Computed values

Within r2SCAN, an O atom (bonded to 1 In, 2 Ga and 1 Zn; 3.91 Å from the defect) at an O vacancy (charge 0; the missing O was bonded to 2 In and 2 Zn; nearest metals In at 2.1 Å, In at 2.1 Å, Zn at 2.5 Å, Zn at 2.6 Å and Ga at 3.7 Å) in low-density a-InGaZnO4 model with ρ = 5.24 g·cm⁻³ (remark: such values missed their lab check; a learned potential made the glass; includes a lasting rearrangement of the glass) is found to have a C_Q(¹⁷O) of -2.82 MHz and an EFG tensor asymmetry of 0.73.